First-principles data

DFT (r2SCAN) gives an iron-on-aluminum substitution (Fe_Al) in CuAl₂ (copper dialuminide) in I4/mcm, tetragonal (remark: not checked against measurements) a heat of solution of iron (references: bulk Fe and bulk Al) of 0.77 eV.

r²SCAN-D4//ωB97X-D3(BJ) predicts that the gas-phase dissociative electron attachment e⁻ + WOF4(NHMe2) → WOF3(NHMe2)⁻ + F (remark: not checked against measurements; a ground state's spin is unsure) has a thermodynamic energy threshold E_thr at 0 K of 4.67 eV.

r²SCAN+rVV10 gives the reaction Ru(PhEt)(Et-chd) → Ru(PhEt)* + Et-chd (Ru(PhEt)(Et-chd) = (1-ethyl-1,4-cyclohexadiene)(ethylbenzene)ruthenium) on amorphous TiO₂ with 4.1 OH/nm² (A = 1.46 nm² per cell) (remark: its electronic state is in doubt; may be too low, as electrons probably enter the slab's coarsely sampled conduction band; one patch of a glass that a learned potential made) a TS imaginary frequency (lower bound) of 47 cm⁻¹.

HSE06 + Boltzmann transport with a constant mean free path predicts that Al2 Lu1 Ni1 in Cmcm, orthorhombic (r2SCAN-optimized geometry with lattice parameters a < c < b) (remark: the same calculation in r2SCAN missed its lab check; a component's sign depends on the scattering that is assumed; so anisotropic that a polycrystal's value can lie far from the mean) has an ordinary R_H at 295 K (H ∥ a, low-field limit, negative if electron-like) of 1.72 ×10⁻¹⁰ m³/C, a 295 K ordinary Hall coeff. (low field, B along b, − for electrons, + for holes) of 4.27 ×10⁻¹⁰ m³/C, a low-field ordinary Hall coeff. (295 K, B ∥ c, n-type negative) of 2.44 ×10⁻¹⁰ m³/C and a directionally averaged low-field Hall coefficient R_0 at T = 295 K of 2.81 ×10⁻¹⁰ m³/C.

LAK on r²SCAN geometries predicts that a Ga atom (neighbours O at 1.83, 1.85 and 1.90 Å; nearest metal Ga at 3.15 Å; 1.72 Å from the defect) at an O vacancy (charge +1; the missing O was bonded to 3 Ga; nearest metals Ga at 1.7 Å, Ga at 1.8 Å, Ga at 2.3 Å, Ga at 2.7 Å and Ga at 3.4 Å) in amorphous In-Ga oxide (In:Ga = 1:5) (remark: a learned potential made the glass; the structure isn't a minimum in HSE06; this form is never the stable one in HSE06) has a local s spin magnetization inside the PAW sphere of 0.036 electrons, a p component of the local spin magnetization in the PAW sphere of 0.050 electrons and a d contribution to the atomic spin moment inside the PAW sphere of 0.013 electrons.

r²SCAN ΔSCF predicts that a phosphorus-on-nitrogen substitution (P_N) in 2H-aluminium nitride (charge 0, atom: N with 4 Al at 1.90 to 1.91 Å, 4.9 Å from the defect) (remark: such values missed their lab check) has a N 1s core-level binding energy shift from the defect-free crystal of 0.15 eV, an initial-state component of the nitrogen 1s XPS chemical shift, referenced to the defect-free host of 0.23 eV and a final-state relaxation contribution to the N 1s BE shift from the perfect-lattice value of -0.08 eV.

DFT (PBEsol) predicts that polar orthorhombic (Pca21) ZrO₂ with Si on 6.25% of the cation sites (Zr₃₀Si₂O₆₄ SQS (one configuration), (111) film strained biaxially by 0%, collective polarization reversal with role reversal of polar and spacer layers) (remark: the same calculation in r2SCAN+rVV10 missed its lab check; real films switch at far lower fields) has an E_c (intrinsic, max. path slope, forward) of 12.4 MV/cm and an intrinsic E_c from the steepest slope of the path (backward) of 9.9 MV/cm.

optB88-vdW on rev-vdW-DF2 geometries predicts that an ordered monolayer of the sulfonic acid C6H6O3S (R-SO3H → RSO3* + H*, R = phenyl, H* on a surface anion) on bare α-Al2O3(0001) (2.56 molecules per nm², 1 per cell) (remark: not checked against measurements) has a ΔE_rxn per molecule (vs uncoated surface + gas, negative if favourable) of -3.51 eV.

r²SCAN-D4//ωB97X-D3(BJ) gives the product complex of the gas-phase ligand exchange BCl3 + Al(N(CH3)2)3 → BCl2N(CH3)2 + Al(N(CH3)2)2Cl (in the singlet electronic state) (remark: not checked against measurements) an enthalpy minus the summed enthalpies of the isolated reactants, all at 298 K of -292.4 kJ/mol.

B2GP-PLYP-D3(BJ)//ωB97X-D3(BJ) gives gaseous HN3 (name: hydrazoic acid) (remark: the ion is at best metastable) an adiabatic electron affinity (AEA) of -0.22 eV.

scalar-relativistic r²SCAN gives an isolated pair of neutral Sr and Pt atoms (lowest electronic state found, spin-unrestricted) a ⟨S**2⟩ at r = 1.4 Å of 0.00, a ⟨S**2⟩ at r = 1.5 Å of 0.00, a ⟨S**2⟩ at r = 1.6 Å of 0.00, a ⟨S**2⟩ at r = 1.8 Å of 0.00, a ⟨S**2⟩ at r = 2 Å of 0.00 and a ⟨S**2⟩ at r = 2.2 Å of 0.00.

scalar-relativistic r²SCAN gives an isolated pair of neutral Ge and Kr atoms (lowest electronic state found) a highest occupied molecular orbital (HOMO) energy at r = 0.6 Å of -3.52 eV, a highest occupied molecular orbital (HOMO) energy at r = 0.7 Å of -3.09 eV, a highest occupied molecular orbital (HOMO) energy at r = 0.8 Å of -3.08 eV, a highest occupied molecular orbital (HOMO) energy at r = 0.9 Å of -3.12 eV, a highest occupied molecular orbital (HOMO) energy at r = 1 Å of -3.19 eV and a highest occupied molecular orbital (HOMO) energy at r = 1.1 Å of -3.25 eV.

rev-vdW-DF2 gives Ti(N(CH3)2)2Cp adsorbed on Al-terminated Al3Ti(110) (remark: this method missed its lab check) a formation energy relative to Ti(s), CH₄(g), NH₃(g) and H₂(g) of 5.96 eV.

ωB97X-D3(BJ) gives gaseous Ir(C2H4)2(CH3O) a permanent electric dipole moment (μ) of 1.19 D.

r²SCAN+rVV10 gives In and Lu co-doped wurtzite AlN (4.17% and 4.17% of cation sites, respectively) (cell and ions relaxed to zero stress, single Al₄₄In₂Lu₂N₄₈ SQS cell) (remark: this method missed its lab check) a piezoelectric coupling coefficient k_t^2 of 7.5 %.

PBE0-D3(BJ)//ωB97X-D3(BJ) predicts that the gas-phase dissociative ionization e⁻ + Ti(NMe2)2 → Ti(NMe2)⁺ + NMe2 + 2 e⁻ (remark: not checked against measurements) has a thermodynamic energy threshold E_thr at 0 K of 9.32 eV.

r²SCAN-D4//ωB97X-D3(BJ) gives the electron-induced dipolar dissociation of gaseous SnCl₃(OCH₂CF₃) into Cl⁻ and rearranged SnCl₂(OCH₂CF₃)⁺ (remark: not checked against measurements) a thermodynamic energy threshold E_thr at 0 K of 8.10 eV.

PBEsol on r²SCAN geometries gives the recoil ejection of N from the surface of bare TiN(100) (kick 25° from the outward normal at a random open azimuth to the N atom, which has 5 N-Ti bonds to the surface and is outermost, 0.71 nm² cell at 0 K) (remark: not checked against measurements) an unrelaxed removal energy of neutral N (all atoms fixed) of 8.94 eV.

DFT (r2SCAN) predicts that interstitial silver (Agᵢ) in B-ditantalum pentoxide has a nearest-neighbor Ag-O distance (charge state +5) of 1.96 angstrom, a nearest-neighbor Ag-O distance (charge state +4) of 1.98 angstrom, a nearest-neighbor Ag-O distance (charge state +2) of 2.05 angstrom and a nearest-neighbor Ag-O distance (charge state +1) of 2.09 angstrom.

r²SCAN+rVV10 gives multilayer WS₂ (N = 4 layers) in AbA/BcB/CaC/AbA registry (planes listed from the bottom, A/B/C for anions, doped via symmetric top and back gates, Fermi-Dirac smearing of 300 K, atomic coordinates frozen) (remark: not checked against measurements) a fraction of free carriers localised on layer 1 from the bottom at a hole concentration of 3×10¹³ cm⁻² of 0.13, a fraction of free carriers localised on layer 2 from the bottom at a hole concentration of 3×10¹³ cm⁻² of 0.28, a fraction of free carriers localised on layer 3 from the bottom at a hole concentration of 3×10¹³ cm⁻² of 0.35, a fraction of free carriers localised on layer 4 from the bottom at a hole concentration of 3×10¹³ cm⁻² of 0.23, a fraction of free carriers localised on layer 1 from the bottom at a hole concentration of 1×10¹³ cm⁻² of 0.07 and a fraction of free carriers localised on layer 2 from the bottom at a hole concentration of 1×10¹³ cm⁻² of 0.30.

HSE06 on r²SCAN+rVV10 geometries gives tetragonal P42/nmc HfO₂ with La and Ta substituting 3.12% and 3.12% of the cations, respectively (cell and ions relaxed to zero stress, single Hf₃₀LaTaO₆₄ SQS cell) (remark: the same calculation in r2SCAN+rVV10 missed its lab check; the tetragonal cell is distorted, and is tetragonal only on average) an energy relative to the polar orthorhombic Pca2_1 phase of 61.7 meV per formula unit.

rev-vdW-DF2 predicts that solid Zr(C5Me5)(iPr-famd)Cl2 (molecular crystal, space group P212121, 4 formula units per primitive cell, an ordered model of a disordered crystal) has a calculated density of 1.415 g/cc, a smallest lattice constant of 9.313 angstrom, a second-largest lattice constant of 14.184 angstrom and a largest lattice constant of 15.092 angstrom.

r²SCAN+rVV10//rev-vdW-DF2 gives the reaction RuCp2* → Ru(Cp)* + (Cp)* on Ru(0001) precovered with 7.5 NH per nm² (in-plane cell area 1.59 nm²) (remark: the same calculation in rev-vdW-DF2 missed its lab check on clean surfaces' barriers; the barrier may be too high, as the path starts above the reactants' lowest state; DFT didn't follow the whole path) a barrier height from the adsorbed reactant to the transition state of 1.83 eV and a transition-state energy referenced to the vapour-phase reactant of 0.80 eV.

r²SCAN+rVV10 predicts that interstitial chlorine (Clᵢ) in wurtzite cadmium monosulfide in P6₃mc, hexagonal has a Bader charge of the Cl atom in charge state +1 of -0.31 e and a Bader charge of the Cl atom in charge state -1 of -0.70 e.

hybrid DFT (HSE06) predicts that the vacancy–boron complex (V_O–B_Mg) in MgO (magnesium monoxide) in Fm-3m, cubic (charge-state-specific ground-state geometry) (remark: not checked against measurements) has a relaxation volume for q = +2, E_F at the VBM of 5.9 Å3 and a trace of the relaxation volume tensor for q = +2, E_F at the CBM of 26.6 Å3.

PBE0-D3(BJ)//ωB97X-D3(BJ) gives gaseous As(tBu) (name: (tert-butyl)arsenic) (remark: not checked against measurements) a vertical ionization energy of 8.36 eV, an adiabatic IE with rearrangement upon ionization of 7.73 eV, an EA_v of 0.77 eV, an adiabatic electron affinity (AEA) of 0.85 eV and an anion VDE of 0.85 eV.

RPBE on r²SCAN geometries predicts that gallium on the silver sublattice at the γ_us configuration for (111) slip by 1/6[11-2] in Ag (metallic silver) in Fm-3m, cubic (remark: not checked against measurements) has a ΔE_seg (site adjacent to the fault plane, nearest position, negative = segregation favored) of -0.018 eV.

HSE06+D3(BJ)//r²SCAN+rVV10 predicts that a single aluminum adatom on the clean (100) surface of silicon with a p(2×2) buckled-dimer reconstruction (remark: the same calculation in r2SCAN+rVV10 missed its lab check on metal adatoms; D3's coefficients switch near this geometry; may depend on the cell and k-mesh) has an adatom binding energy relative to the free atom (negative = bound) of -3.044 eV.

rev-vdW-DF2//r²SCAN+rVV10 gives the etch step *NbOF2 + *F → NbOF3(g) (the Nb is an adatom, and takes F from the terrace) on Nb(110) with 3.3 F per nm² on its terrace (1.23 nm² cell) (remark: not checked against measurements; its electronic state is in doubt) an activation barrier of 0.60 eV, an activation energy of the reverse reaction, measured from the adsorbed products of 0.28 eV and an overall energy barrier, desorption included (largest energy rise from any state to any later state) of 3.22 eV.

hybrid DFT (HSE06) gives a zinc-on-silicon substitution (Zn_Si) in 4H-carborundum in P6₃mc, hexagonal (4H polytype, charge 0, spin 1, on the hexagonal site of Si, about Cs symmetry, nucleus: C with 4 Si at 1.89 to 1.90 Å, 5.43 Å from the atom with the most spin, mean of 2 alike) an A_iso(¹³C) of 4.94 MHz, an axial component b of the carbon-13 hyperfine tensor (A∥ = a + 2b) of 4.22 MHz, a net unpaired spin inside the atomic Voronoi polyhedron of 0.073 electrons, an integrated s spin density inside the atomic PAW sphere of 0.003 electrons and an integrated p spin density inside the atomic PAW sphere of 0.045 electrons.

ωB97X-D3(BJ) gives gaseous TaCl4(OtBu)⁻ (doublet, anion of: (tert-butoxo)tetrachlorotantalum) a shortest center-to-ligand Ta-Cl distance of 2.367 angstrom, a longest Ta(center)–Cl(ligand) distance of 2.441 angstrom, an internuclear separation R(Ta–O) of 1.852 angstrom, a θ_min(Cl–Ta–Cl) of 88 degrees, a largest Cl–Ta–Cl bond angle of 174 degrees and a smallest Cl–Ta–O valence angle of 92 degrees.

LAK on r²SCAN geometries gives an O atom (bonded to 3 In and 1 Zn; to 3 In without the defect; 3.58 Å from the defect) at an O vacancy holding two H (charge 0; as two H on metals; the missing O was bonded to 3 In and 1 Zn; nearest metals In at 2.0 Å, In at 2.5 Å, Zn at 2.5 Å, In at 2.7 Å and In at 2.8 Å) in amorphous 5:1:3 indium-gallium-zinc oxide (remark: such values missed their lab check; a learned potential made the glass; includes a lasting rearrangement of the glass; the sign means little, as η is near 1) an oxygen-17 quadrupolar coupling C_Q of 3.39 MHz.